BaIn<sub>2</sub>Ga<sub>2</sub> [I4/mmm, tetragonal], (110) biaxial strain, ε = +2.4% by DFT (r2SCAN) -> volume per atom 26.8 Å³/atom
Ti<sub>2</sub>NbSi<sub>2</sub> [P4/mbm, tetragonal], -3% [110] uniaxial strain by hybrid DFT (HSE06) -> lowest optical phonon frequency at Γ (imaginary shown as negative) 122.9 1/cm